Simulation summary

Cu₂B₂SSe₃ in P1 by HSE06 hybrid DFT => E_rel (reference: C2 ordering, 50% unlike pairs) 3.537 meV per atom